Computed values

With SCAN, we obtain for post-perovskite calcium iridate a formation energy of -1.93 eV/atom.